Simulation summary

spinel TiS2, substitutional Ba on the Ti site, site fraction 1/16 | r2SCAN | average of the 6 shortest interatomic distances from the doping site: 3.033 angstrom | change in cell volume per atom: 5.794 %
RuRh7 (space group Fm-3m, No. 225), neutral Rh vacancy defect (next to 10 Rh and 2 Ru), supercell size: 32 atoms | TASK | density of states within about 0.4 eV of the Fermi energy: 1.278 states/eV per atom
TiCoRhAl (space group I-4m2, No. 119) | optB88-vdW | net magnetic moment μ: 0.22 μ_B/atom
gersdorffite (NiAsS) (space group P213, No. 198) | r2SCAN | length of lattice vector a: 5.674 angstrom; vs expt.: a = 5.693 Å (gersdorffite, 299 K, X-ray diffraction)
YSc2AlC (space group P4/mmm, No. 123) | HSE06 | density of states within about 0.4 eV of the Fermi energy: 0.174 states/eV per atom
CdAs2 (space group P41212), (001) surface, 20.6 Å film | HISS | E_vac − E_CBM: 3.14 eV
TiSn3S8 (space group P2/m, No. 10), nanosheet, 2 monolayers | N12-SX | E_vac − E_CBM: 5.63 eV
TaAu2Cu (space group P4mm, No. 99) | PET-OMAD-S (machine-learned potential) | cell volume per atom: 15.6 Å^3/atom
Mn2NiO8 (space group P-3, No. 147) | HSE06 | net magnetic moment μ: 0.18 μ_B/atom
ordered Ga0.5Al0.5N (space group Pna21, No. 33), (010) surface plane, d_slab = 9.4 Å | LAK (remark: doubtful: it includes the strain energy of another functional's geometry) | γ_surf: 2.23 J/m^2
Ti2Pd2In (space group P4/mbm, No. 127), (100) surface plane, d_slab = 7.4 Å | HISS | computed band gap: 0.00 eV
Ta3Nb3AsP5 (space group Cm, No. 8), neutral Ta vacancy defect (site 1 of 3), 36-atom supercell, elemental reference states | LDA (remark: doubtful: it includes the strain energy of another functional's geometry) | ΔEf: 4.26 eV